First-principles data

Crystal; Space group; Functional; Remark; Result
orthorhombic Ta2Co3Ni3; Pmmm; r²SCAN; -; "reflectance at a wavelength of 450 nm 62 %; reflectance at a wavelength of 550 nm 64 %; reflectance at a wavelength of 633 nm 63 %; reflectance at a wavelength of 650 nm 62 %"
orthorhombic Cu2CdSnTe2S2; Fmm2; r²SCAN+rVV10; -; "G 21.2 GPa; Young's modulus of elasticity 56.9 GPa; Poisson's ratio (μ) 0.34; density 5.61 g/cm³; inverse volume compressibility 60.7 GPa; elastic anisotropy index Aᵁ 0.90"
orthorhombic Fr2Se2; Immm; r²SCAN+rVV10 shifted to the HSE06 gap; -; "calculated absorption onset energy minus bandgap 0.47 eV; direct-transition absorption onset at α = 10 × 10⁴ cm⁻¹ 4.24 eV; coefficient of direct absorption for 589 nm light 0.00 per μm; ideal solar cell efficiency η (thickness L = 0.5 μm, direct absorption) 10.3 %"
YRh2Ge2; I4/mmm; r²SCAN; -; ρλ figure of merit along the worst transport axis 20.8 ×10⁻¹⁶ Ω m²
trigonal Tl3NiMn2F9; P-3m1; r²SCAN+U shifted to the HSE06 gap; -; "long-wavelength refractive index 1.80; optical dielectric constant 3.23; RI at 589 nm 1.83; long-wavelength Δn 0.000; double refraction for 589 nm light 0.000; Abbe value 34"
Y2ZrN3; I4/mmm; r²SCAN; metallic, and in good metals electrons carry most of the heat; "K/G 1.35; longitudinal wave velocity 7.82 km s⁻¹; vt 4.78 km s⁻¹; mean sound velocity vm 5.27 km s⁻¹; Debye characteristic temperature 657 K; lower limit of lattice thermal conductivity 1.7 W/m·K"
tetragonal SrLa3Au4; P4/mmm; r²SCAN; -; "distance between the nearest lanthanum and gold atoms 3.23 Å; distance between the nearest strontium and gold atoms 3.32 Å"
tetragonal ordered Zr0.5Ti0.5Pd7; P4/mmm; r²SCAN; -; "real part of the dielectric constant at a wavelength of 633 nm -4.0; absorptive part ε2 of the complex permittivity for 633 nm light 29"